Simulation summary

We ran GGA-PBEsol on ordered Ta0.5Nb0.5CoSi0.25Ge0.75 (I-42m) and found that its Voigt–Reuss–Hill shear modulus is 110.5 GPa, its E_Hill is 281.1 GPa, its ω_max(Γ) of the simulation cell is 353.5 1/cm, its energy of mixing ΔE_mix (reference states: TaNbCo2Si2 and TaNbCo2Ge2, both in space group P-4m2) is -1.627 meV per atom, its Hill-averaged Poisson ratio is 0.272 and its longitudinal wave velocity of the polycrystalline aggregate is 6.060 km/s.